First-principles data

3C-carborundum (space group F-43m, #216), Nb substitutional on C (NbC), q = +3, Nb relaxed off-site to a vacancy–interstitial-like geometry, no electron–phonon scattering, defect density 1e20 cm⁻³; PBEsol (partly with r²SCAN force constants) + T-matrix and Boltzmann transport (remark: the same calculation in r2SCAN missed its lab check on dopants that give free carriers; the defect's scattering is probably a little low; may not be converged in the phonon mesh); lattice thermal conductivity (T = 300 K, boundary mean free path Λb = 20 nm) 23.0 W/m·K; lattice thermal conductivity (T = 300 K, boundary mean free path Λb = 100 nm) 40.4 W/m·K; lattice thermal conductivity (T = 300 K, boundary mean free path Λb = 1000 nm) 60.3 W/m·K